DFT results

SiCl4_ad on the CoSi(100) facet terminated by both Co and Si and already bearing PF3 at a surface density of 3.4 nm⁻², 1.17 nm² cell by rev-vdW-DF2 → shortest interfacial Cl–Co bond, adsorbate Cl to surface Co 2.41 Å, largest Cl-Si bond length inside the adsorbate 2.10 Å